Compound	Symmetry	System	Method	Germanium-73 quadrupole coupling constant (QCC) [MHz]	Spin density integrated over the atom's Voronoi cell [electrons]
rutile GeO2	P42/mnm	Sb on Ge's site next to a vacancy of Ge, charge -2, spin 1/2, about C1 symmetry, nucleus: Ge with 6 O at 1.87 to 1.94 Å, 3.27 Å from the atom with the most spin	PBEsol on HSE06 geometries	16.1	-0.001